DFT results

formula & symmetry & functional & electron DOS effective mass [m0] & 300 K effective density of conduction-band states NC [per cm³] & energy difference between the first and second conduction bands [eV] & hole effective mass [m0] & density-of-states mass md* for holes [m0] & effective DOS Nv (T = 300 K) [per cm³] \\
\hline
Na3Sm3HfS8 & No. 166 & r2SCAN & 0.70 & 1.5e+19 & 0.25 & 1.2 & 3.1 & 1.3e+20 \\
Ba2LaAsO6 & No. 225 & r2SCAN & 1.2 & 3.4e+19 & 0.99 & 2.6 & 8.4 & 6.1e+20 \\